Calculated properties

| Formula | Case | Theory | Remark | C_Q (e²qQ/h) of ¹⁷O [MHz] | η$_{Q}$ |
|---|---|---|---|---|---|
| amorphous InGaZnO4 of low density (5.53 g/cm³) | O atom (bonded to 1 Ga and 2 Zn; 3.98 Å from the defect) at an O vacancy holding two H (charge +2; as one H on metal and a hydroxyl; the missing O was bonded to 1 Ga and 2 Zn; nearest metals Ga at 2.1 Å, Zn at 2.2 Å, Zn at 2.5 Å, Zn at 3.3 Å and Ga at 3.9 Å) | r2SCAN | such values missed their lab check; a learned potential made the glass; the sign means little, as η is near 1 | 4.93 | 0.91 |